Calculated properties

Task: estimate the DD-r2SCAN result for the V_Ga-V_O associate in ZnGaInO₄ (P2/m, No. 10) (ordered-cation model, O site with local environment Ga×2, Zn×2, mean 1.99 Å, N↑ − N↓ equivalent to 1 μB at q = 0 and 0 μB at q = -1) (remark: such barriers missed their lab check, and real ones can be far lower).
Answer: height of the crossing point above the initial-state minimum in the configuration coordinate diagram, electron capture at q = 0 0.17 eV, electron capture barrier from Marcus theory (initial charge state 0) 0.25 eV and Marcus-theory energy barrier to hole capture, initial charge -1 0.07 eV

Q: What does r2SCAN+rVV10 give for the band of the bend of SiH bonded to three Si (2 modes per cell) at the reacting site after the step GeH4(g) → GeH3* + H* (at the two atoms of one dimer (bare Si and bare Si)) on clean Si(001)-2×1 (2.4 nm² cell) (remark: not checked against measurements; this method's intensities are noisy on Si and Ge, and weak ones by twofold or more; the product may have lower forms)?
A: The infrared intensity per cell for polarization perpendicular to the surface is 0.2 km/mol.

Q: What does r2SCAN+rVV10 give for the band of the O-H stretch of hydrogen-bonded OH bonded to Si (the lower in wavenumber of 2 such; one mode per cell) at the reacting site after the step Hf-O-H* + SiCl4 → Hf-O-SiCl3* + HCl (earlier: HfCl4 binds at O-H and loses Cl as HCl, then H2O replaces the grafted group's Cl with OH, releasing HCl (three times)) on α-cristobalite SiO₂(101) surface with 4.9 single silanol groups per nm² (slab model with a cell area of 1.6 nm²) (remark: the product may have lower forms)?
A: The d_avg of the bonds involved in the stretching mode is 0.979 Å, the Cartesian force constant of the bonded pair projected onto the bond axis is 41.4 eV/Å² and the H···O hydrogen-bond length is 1.83 Å.

Q: What does scalar-relativistic ωB97M-V give for the Si–P pair (neutral atoms, isolated) (state: lowest found, energy reference: free atoms) (remark: not checked against measurements)?
A: The interaction potential at an internuclear distance of 0.9 Å is 83.36 eV, the interaction potential at an internuclear distance of 1 Å is 56.37 eV, the interaction potential at an internuclear distance of 1.1 Å is 37.71 eV, the interaction potential at an internuclear distance of 1.2 Å is 24.14 eV, the interaction potential at an internuclear distance of 1.3 Å is 14.27 eV and the interaction potential at an internuclear distance of 1.4 Å is 7.342 eV.

Task: estimate the optB88-vdW//rev-vdW-DF2 result for HF* + * → F* + H* on Al-terminated Al₃Ti(110), with * a surface site (remark: the same calculation in rev-vdW-DF2 missed its lab check).
Answer: intrinsic activation energy of the surface step, from the adsorbed reactant 0.16 eV and transition-state level on the energy profile, with the gas-phase reactant as zero -0.11 eV

Task: estimate the r2SCAN+rVV10 result for the (010) 180° domain wall in orthorhombic Pca21 ZrO₂ (with the tetragonal pattern reversed and the polar layers shifted by half a cell, strained across the polar axis by 0% along a and +3% along b) (remark: not checked against measurements).
Answer: polarization discontinuity across the wall, O retained in its cation tetrahedron 97.5 μC/cm² and dilation across the domain wall 5 pm

Q: What does r2SCAN+rVV10 give for WZ Al₀.₆₇Sc₀.₃₃N(0001) between W-terminated WN(0001) plates with no voltage across them (8 cation planes thick, ordered alloy with zigzag chains of the rarer cation, NiAs-type WN strained to fit the film, abrupt single-domain model, planes counted from the interface that the polarization points away from) (remark: not checked against measurements)?
A: The out-of-plane polar cation–anion displacement in cation layer 1 is 0.59 Å, the out-of-plane polar cation–anion displacement in cation layer 2 is 0.52 Å, the out-of-plane polar cation–anion displacement in cation layer 3 is 0.53 Å, the out-of-plane polar cation–anion displacement in cation layer 4 is 0.54 Å, the out-of-plane polar cation–anion displacement in cation layer 5 is 0.53 Å and the out-of-plane polar cation–anion displacement in cation layer 6 is 0.53 Å.

Task: estimate the r2SCAN-D4/SMD//B3LYP-D4 with no outer waters result for the aqueous conversion of [VO2(C4H6O6)(H2O)3]⁺ (distorted octahedral, singlet, ligand bound by 1 carboxyl O, protonated at alcohol O ×2 and carboxyl O ×2) to [VO(C4H5O6)(OH)(H2O)2]⁺ (octahedral, singlet, ligand bound by 1 alcohol O and 1 carboxyl O, protonated at alcohol O and carboxyl O ×2) (balanced by liquid water; ligand, in any protonation state: L-tartrate) (remark: not checked against measurements).
Answer: standard Gibbs energy difference (products − reactants) at 25 °C -26.0 kJ mol⁻¹

Task: estimate the RPBE//rev-vdW-DF2 result for *BH₂Cl → *BH₂ + *Cl over Mo(111).
Answer: intrinsic activation energy of the surface step, from the adsorbed reactant 0.05 eV and transition-state level on the energy profile, with the gas-phase reactant as zero -1.81 eV

Q: What does transition-state theory on HSE06-D3(BJ)//r2SCAN+rVV10 give for the reaction N-H* + SiMe2(C2H4CF3)(NMe2) → N-SiMe2(C2H4CF3)* + HNMe2 (SiMe2(C2H4CF3)(NMe2) = (dimethylamino)dimethyl(3,3,3-trifluoropropyl)silane) on amorphous Si₃N₄ with 4.3 NH₂ and 4.3 NH per 100 Å² of surface (1.16 nm² supercell, gas pressure 10 Pa) (remark: r2SCAN+rVV10 missed its lab check on sticking probabilities; its edge-sharing tetrahedra may be unusually reactive; one patch of a glass that a learned potential made; the slab has a lower form)?
A: The log10 of the site-normalised net rate (s⁻¹) at 150 °C, parallel reactions not considered is -10.3, the log10 of the site-normalised net rate (s⁻¹) at 250 °C, parallel reactions not considered is -9.1, the log10 of the site-normalised net rate (s⁻¹) at 350 °C, parallel reactions not considered is -8.2 and the log10 of the site-normalised net rate (s⁻¹) at 450 °C, parallel reactions not considered is -7.6.

Task: estimate the RPBE ΔSCF on r2SCAN+rVV10 geometries result for a surface Ru atom (bonded to 2 H and 9 Ru, and to N of the adsorbate; 0.1 Å above the adsorbate-free surface's top heavy atom; one of 2 alike) beside reacted NH (turned into NH2 (with H from the slab, on Ru)) on Ru(0001), with a full layer of H in fcc hollows (coverage 0.99 per nm²) (remark: other products may be lower).
Answer: Fermi-referenced Ru 3d5/2 XPS binding energy calibrated to a single measured peak 280.04 eV and Ru 3d5/2 CLS relative to the substrate component 0.05 eV

Task: estimate the HSE result for a Siᵢ center in zinc blende SiC (most stable configuration of each charge state) (remark: not checked against measurements).
Answer: ε(+4/+3) − E_VBM at ΔV/V = -1.5% (hydrostatic) 1.466 eV, ε(+4/+3) − E_VBM at ΔV/V = +1.5% (hydrostatic) 1.502 eV, thermodynamic transition level +4/+3 above the valence band edge for -2% biaxial strain on (001), in the most stable defect orientation 1.296 eV, thermodynamic transition level +4/+3 above the valence band edge for +2% biaxial strain on (001), in the most stable defect orientation 1.239 eV, ε(+4/+3) − E_VBM for the lowest-energy orientation under [110] uniaxial stress at -1% strain 1.393 eV and ε(+4/+3) − E_VBM for the lowest-energy orientation under [110] uniaxial stress at +1% strain 1.435 eV